{"formula": "3C-CGe", "xc": "PBEsol+D3(BJ)", "average volume per atom [A^3/atom]": 11.8}
{"formula": "A15 Nb3Ge", "sg": "Pm-3n", "case": "+2% biaxial strain in the (110) plane, other dimensions held", "xc": "DFT-r2SCAN", "DOS near EF (about ±0.2 eV) [states/eV per atom]": 1.236, "ΔE vs. the undeformed cell [meV/atom]": 14.84, "mean in-plane normal stress in the tension-positive convention [GPa]": 7.174}
{"formula": "NbCoB2", "sg": "Pnma", "xc": "DFT-PBE", "maximum local spin moment [μB]": 0.000}
{"formula": "monoclinic Li2MnO8P2", "sg": "C2/c, monoclinic", "xc": "PBE+U", "cell length a [angstrom]": 9.386, "lattice parameter b [angstrom]": 8.015, "cell parameter along the c axis [angstrom]": 9.175, "lattice parameter β (conventional cell) [deg]": 118.3}